Calculated properties

Zn3Fe2In4Te12 (space group No. 121) by r2SCAN+rVV10 => crystallographic density D_x 5.69 g/cm3, signed distance to the hull of all other phases (positive above) 44 meV atom⁻¹, atomization energy per atom 2.99 eV atom⁻¹
YMoAlC (space group No. 107) by DFT-r2SCAN => crystallographic density D_x 5.67 g/cm3, signed distance to the hull of all other phases (positive above) 267 meV atom⁻¹, atomization energy per atom 5.44 eV atom⁻¹, density of states at the Fermi level 0.76 per eV per atom
Zr6O2N(102) surface (space group No. 58) by DFT-r2SCAN => surface formation energy 1.95 J m-2
Co2B6O9ClF2(NO3) (space group R3) by r2SCAN+U+rVV10 => G-modulus 34 GPa, elastic modulus (E) 87 GPa
MgFe2Ir4Al (space group No. 123) by DFT-r2SCAN => magnetic moment per atom 1.13 Bohr magnetons per atom
Mn5B3(102) surface (space group No. 140) by DFT-r2SCAN => surface formation energy 2.36 J m-2
ordered Ga0.5Al1.5O3 (space group No. 33) by DFT-r2SCAN => E_form -2.98 eV atom⁻¹
ZrZn5 (space group No. 191) by DFT-r2SCAN => mean atomic volume 15.4 A^3/atom
Li2MoP5O15 (space group No. 11) by r2SCAN+U+rVV10 => energy lowering from the most stable collinear to a spiral spin structure 0.0 meV per magnetic atom, angular deviation δθ from collinearity for the nearest twisted spin pair in the magnetic spiral 0.00 deg, spin-spiral rotation angle per unit length 0 ° per nm
V4O5 (space group P41) by r2SCAN+U (remark: the magnetic order is undecided) => magnetic moment per atom 0.00 Bohr magnetons per atom
Cu3MgGe2O8 (space group P43212) by r2SCAN+U => E_FM − E_min (minimum over collinear and non-collinear orders) 7 meV per magnetic atom
Mo2SiO5 (space group No. 155) by DFT-HSE06 => mean atomic volume 12.2 A^3/atom
Ti2TaS5 (space group No. 12) by r2SCAN+rVV10 => magnetic moment per atom 0.00 Bohr magnetons per atom
Sc6Ir2B (space group No. 123) by DFT-r2SCAN => crystallographic density D_x 6.05 g/cm3, signed distance to the hull of all other phases (positive above) 273 meV atom⁻¹, atomization energy per atom 5.46 eV atom⁻¹, density of states at the Fermi level 0.80 per eV per atom
CsInTe2 (space group No. 15) by a learned potential, harmonic, on a structure that the potential relaxed and DFT didn't => lowest Γ-point optical phonon frequency from a machine-learned potential (negative if imaginary) 8 cm-1, highest Γ-point phonon frequency without LO-TO splitting (machine-learning potential) 193 cm-1, minimum phonon frequency over cell-doubling q-points with a machine-learned interatomic potential (negative values denote imaginary frequencies) 3 cm-1, frequency of the most unstable phonon mode with a machine-learned interatomic potential (negative, or 0 if all modes are stable) 0 cm-1, phonon ω_max (MLIP) 194 cm-1, average vibrational frequency calculated with a machine-learned force field 88 cm-1
MgHf3Mo (space group No. 198) by DFT-r2SCAN => mean atomic volume 20.2 A^3/atom
TiMn4Al3 (space group No. 166) by DFT-r2SCAN => bulk modulus B 97 GPa
Y9Si46 (space group No. 150), spin-unpolarized by DFT-r2SCAN => crystallographic density D_x 3.12 g/cm3, atomization energy per atom 4.87 eV atom⁻¹, density of states at the Fermi level 0.122 per eV per atom
Cs10Rb2TiPb5Sn3S4 (space group No. 1), start: r²SCAN by G₀W₀@r2SCAN => smallest vertical quasi-particle gap at the G₀W₀ level with an r²SCAN reference 1.94 eV, smallest vertical gap minus band gap by single-shot GW on r2SCAN orbitals 0.21 eV
ordered Mg0.5Zn0.5O (space group No. 156) by DFT-HSE06 => theoretical band-gap energy 3.54 eV; vs measured: Mg0.5Zn0.5O (alloy): band gap = 4.5 eV (film, metastable solid solution)
willemite-II Si3N4 (space group I-43d) by DFT-r2SCAN => magnetic moment per atom 0.00 Bohr magnetons per atom
As4Te4(101) surface (space group No. 14) by r2SCAN+rVV10 => surface formation energy 0.22 J m-2
FeBSe3 (space group No. 12) by r2SCAN+rVV10 => E_form -0.23 eV atom⁻¹
SnC (space group No. 2) by r2SCAN+rVV10 => theoretical band-gap energy 0.00 eV
LiMgCr6GaC3 (space group Ama2) by DFT-r2SCAN => G-modulus 77 GPa, elastic modulus (E) 182 GPa
FeAl2Ge (space group No. 71) by DFT-r2SCAN => E_form -0.03 eV atom⁻¹
Bi2CoO4 (space group No. 70) by DFT-HSE06 => theoretical band-gap energy 1.84 eV
Mn2C (space group No. 60), double counting: fixed, bands: r2scan, kelvin: 600 by r2SCAN+DMFT at 600 K with a fixed double counting => share of the density of states projected onto magnetic ions at the poorer gap edge in dynamical mean-field theory (0 if there is no gap or a wide band sets it) 0.00 %
YNiNbO5 (space group No. 14) by r2SCAN+U => crystallographic density D_x 5.63 g/cm3, signed distance to the hull of all other phases (positive above) 229 meV atom⁻¹
In3SnGeSbAs2 (space group No. 160) by DFT-r2SCAN => crystallographic density D_x 5.54 g/cm3, signed distance to the hull of all other phases (positive above) 40 meV atom⁻¹, atomization energy per atom 3.04 eV atom⁻¹, density of states at the Fermi level 0.02 per eV per atom
BaSb2Te4 (space group No. 62), spin-unpolarized by HSEsol => theoretical band-gap energy 0.50 eV
Pb3ZrO5 (space group No. 29) by r2SCAN+rVV10 => mean atomic volume 17.5 A^3/atom